Simulation summary

PBEsol at r2SCAN's lattice gives the Ga_Si–C_i complex in diamond cubic silicon in Fd-3m, #227 (orthorhombic C_2v center, charge q = 0) an average C–Si bond length (2 bonds of the defect C, 64-site supercell, single k-point) of 1.813 angstrom.